Computed values

Crystal  Symmetry  Functional  Result
Au₂Sb  Cmcm, No. 63  DFT-r2SCAN  states at the Fermi level per eV per atom of its element (Au 5d) 0.11; states at the Fermi level per eV per atom of its element (Sb 5s) 0.036; states at the Fermi level per eV per atom of its element (Sb 5p) 0.62
CaBa₃  Immm, No. 71  DFT-r2SCAN  states at the Fermi level per eV per atom of its element (Ba 5d) 0.54; states at the Fermi level per eV per atom of its element (Ca 3d) 0.21
Y5Fe2  C2/c  DFT-r2SCAN  states at the Fermi level per eV per atom of its element (Y 4d) 1.01; states at the Fermi level per eV per atom of its element (Fe 3d) 0.79
Zn₆NbZr₂  P6/mmm, No. 191  DFT-r2SCAN  states at the Fermi level per eV per atom of its element (Zr 4d) 1.79; states at the Fermi level per eV per atom of its element (Nb 4d) 1.34; states at the Fermi level per eV per atom of its element (Zn 3d) 0.024
Sn₃PtRh₄Sr₂  P4̄m2, No. 115  DFT-r2SCAN  states at the Fermi level per eV per atom of its element (Sr 4d) 0.22; states at the Fermi level per eV per atom of its element (Rh 4d) 0.37; states at the Fermi level per eV per atom of its element (Pt 5d) 0.48; states at the Fermi level per eV per atom of its element (Sn 5s) 0.047; states at the Fermi level per eV per atom of its element (Sn 5p) 0.27
Au₃Ca₂  Immm, No. 71  DFT-r2SCAN  states at the Fermi level per eV per atom of its element (Ca 3d) 0.38; states at the Fermi level per eV per atom of its element (Au 5d) 0.047
Sr4NiZn3  Pmm2  DFT-r2SCAN  states at the Fermi level per eV per atom of its element (Sr 4d) 0.71; states at the Fermi level per eV per atom of its element (Ni 3d) 0.40; states at the Fermi level per eV per atom of its element (Zn 3d) 0.006
Co3Ni  R-3m  DFT-r2SCAN  states at the Fermi level per eV per atom of its element (Co 3d) 0.69; states at the Fermi level per eV per atom of its element (Ni 3d) 0.79